First-principles data

crystal, space group, system, method, remark, enthalpy of formation [eV atom⁻¹], experiment
hexagonal intermetallic LaCuPb, "P63mc, #186", -, OFR2, doubtful: it includes the strain energy of another functional's geometry, -0.51, -
monoclinic GeBiSbTe4, "Cm, #8", -, rev-vdW-DF2, -, -0.13, -
orthorhombic Hf2VMoN2 (hafnium vanadium molybdenum nitride), "Amm2, #38", -, PET-OMat-S (machine-learned potential), -, -0.96, -
cubic intermetallic SrMgAl4, "F-43m, #216", -, MACE-MPA-0 (machine-learned potential), -, -0.10, -
WC-type MoC, -, -, OFR2, -, -0.26, "formation enthalpy = -8.4 kJ/mol, or -0.0435 eV/atom (simple hexagonal, 298 K)"
As2Ge3S3Te3, R3m, -, r2SCAN+SOC, doubtful: it includes the strain energy of another functional's geometry, -0.02, -
trigonal intermetallic RuNiCu9Al, "P3m1, #156", -, PET-OMat-S (machine-learned potential), -, 0.06, -
cubic intermetallic MnPd2Li, "Fm-3m, #225", -, MACE-MPA-0 (machine-learned potential), -, -0.38, -
Ba4Zr3S10, I4/mmm, -, DFT-PBEsol, -, -1.93, -
TiNiPt2AlGa, Pmm2, Pmm2 order with 50% unlike pairs, DFT-PBEsol, -, -0.69, -
C8H6N2O2S4, P-1, -, HSE06+D3(BJ), doubtful: it includes the strain energy of another functional's geometry, -0.18, -
trigonal Ta2SnS2Se4, "P3m1, #156", -, r2SCAN+D3(BJ), -, -0.69, -
cubic Mg3CuN (magnesium copper nitride), "Pm-3m, #221", -, hybrid DFT (HSE06), -, -0.24, -
FeAlSi2, Cmcm, -, DFT (r2SCAN), -, -0.17, -
monoclinic Al2AgCuS2Te2, "C2, #5", "P1 ordering, 50% unlike pairs", PBEsol+D3(BJ), doubtful: it includes the strain energy of another functional's geometry, -0.45, -
monoclinic Ca2RhAlO6 (calcium rhodium aluminum oxide), "C2/m, #12", -, DFT (r2SCAN), -, -2.47, -
SnGe11, C222, -, SevenNet-0 (machine-learned potential), -, 0.01, -
rhombohedral intermetallic Hf2V3Rh, "R-3m, #166", -, DFT (LDA), doubtful: it includes the strain energy of another functional's geometry, -0.33, -
CaMgOS, P63mc, -, DFT (r2SCAN), -, -2.48, -
cubic intermetallic MnPt2Sn, "Fm-3m, #225", -, OFR2, -, -0.37, -
BeK2F4, I-42m, -, DFT-PBEsol, -, -2.94, -
trigonal BAl2P2As, "P3m1, #156", -, PET-MAD-S 1.6 (machine-learned potential), -, -0.38, -
tetragonal intermetallic Fe2ZrSn2, "I4/mmm, #139", -, PET-OMat-S (machine-learned potential), -, 0.07, -
orthorhombic GaInS2Se, "Cmc21, #36", -, MACE-MPA-0+D3(BJ) (machine-learned potential), -, -0.69, -